Computed values

Al₂K₂O₇Sb₂ in P-3m1, trigonal by r²SCAN → bulk modulus 52 GPa
AgO₂Pt in P2/m, monoclinic by r²SCAN → bulk modulus 141 GPa
RbTe₄ in P2₁/c, monoclinic by r2SCAN+rVV10 → bulk modulus 18 GPa
Ga₂Se₄V in P-3m1, trigonal by r2SCAN+rVV10 → bulk modulus 38 GPa
Ni₂Sc₃Zn₃ in P-62m, hexagonal by r²SCAN → bulk modulus 95 GPa
Cu₂SiTe₄Zn in I-4, tetragonal by r2SCAN+rVV10 → bulk modulus 60 GPa
AgGaSe₄Zn₂ in I-42m, tetragonal by r²SCAN → bulk modulus 62 GPa
Ca(OH)Cl in P63mc by r²SCAN → bulk modulus 46 GPa
SScTe in Cmcm, orthorhombic by r2SCAN+rVV10 → bulk modulus 53 GPa
Dy₄NiZn in F-43m, cubic by r²SCAN → bulk modulus 60 GPa
calcium bisulfide in Pnnm, orthorhombic by r²SCAN → bulk modulus 30 GPa
Nb5S4 in I4/m by r²SCAN → bulk modulus 143 GPa
I₄NaSb in P2/c, monoclinic by r2SCAN+rVV10 → bulk modulus 18 GPa
Ba₂INaO₆ in Fm-3m, cubic by r²SCAN → bulk modulus 88 GPa
langasite-type SNGS by r²SCAN → bulk modulus 104 GPa
Mo₂O₁₃V₄ in C2/m, monoclinic by r2SCAN+U → bulk modulus 168 GPa
orthorhombic dimanganese boride by r²SCAN → bulk modulus 221 GPa
Mg2ZrO4 in P4322 by r²SCAN → bulk modulus 144 GPa
Hf3Nb2Ga3 in P63/mcm by r²SCAN → bulk modulus 147 GPa
NaCuS2 in Cccm by r²SCAN → bulk modulus 47 GPa
Mn2CoGe in Imm2 by r²SCAN → bulk modulus 115 GPa
VRuBe4 in F-43m by r²SCAN → bulk modulus 200 GPa
breyite (calcium metasilicate) by r²SCAN → bulk modulus 83 GPa [experiment: CaSiO3 (cubic perovskite, Pm-3m): bulk modulus 236 GPa (300 K, isothermal, compression)]
Au₅GePd₆ in Immm, orthorhombic by r²SCAN → bulk modulus 161 GPa